| Compound | System | Theory | Remark | E$_{B}$(Te 3d) − E$_{B}$(Te 3d, perfect crystal) [eV] |
|---|---|---|---|---|
| cubic cadmium telluride | hydrogen-vacancy pair (H$_{i}$–V$_{Cd}$), charge +1, atom: Te with 1 H at 1.67 Å and 3 Cd at 2.90 to 2.92 Å, 1.7 Å from the defect | HSE06 ΔSCF on r²SCAN geometries | such values missed their lab check, which had only other elements | 1.15 |